First-principles data

With GGA-PBEsol, we obtain for the (0001) face of titanium silver sulfide (Ti₃AgS₃) in P6₃/mmc (film thickness 6.7 Å) (remark: doubtful: it includes the strain energy of another functional's geometry) a surface energy γ of 1.0 J m-2.
Calculations on the (100) face of strontium copper oxide (SrCu₂O₃) in Pmmn (film thickness 9.9 Å) with PBE+D3(BJ) yield a near-Fermi-level density of states (DOS, window half-width ≈ 0.2 eV) of 0.621 states/eV per atom.
With GGA-PBEsol, we obtain for the (110) face of B2 RuAl in Pm-3m (film thickness 6.3 Å) a mean nearest-neighbour distance of 2.556 angstrom, a slab thickness d between the centres of the outermost atoms of 4.173 angstrom and a shortest nearest-neighbor distance of 2.550 angstrom.
With PET-OMat-S (machine-learned potential), we obtain for vacancy-ordered double perovskite Rb₂SnBr₆ a formation energy from the elements of -1.4 eV/atom.
With GGA-PBEsol, we obtain for the (100) surface of Cu3In2AlO6 in C2/m (5.1 Å film) an ionization potential of 5.5 eV.
With GGA-PBE, we obtain for the (001) face of intermetallic Pt₂Ni₃ in C2/m (film thickness 12.6 Å) a near-Fermi-level density of states (DOS, window half-width ≈ 0.2 eV) of 1.519 states/eV per atom, a spin polarisation near the Fermi level of -64.74 % and a largest on-site spin moment of 0.845 Bohr magnetons.
Calculations on a neutral silicon-site vacancy (V_Si) (site 2 of 2) in Nb₂Si₃C₅ in Cm (supercell of 30 atoms) with r²SCAN yield a near-Fermi-level density of states (DOS, window half-width ≈ 0.4 eV) of 0.302 states/eV per atom.
Calculations on a neutral Si interstitial in SnSi3 in P-4m2 (32-atom cell) with GGA-PBE (remark: doubtful) yield a net spin magnetization integrated over the cell of 0.402 Bohr magnetons and a largest on-site spin moment of 0.092 Bohr magnetons.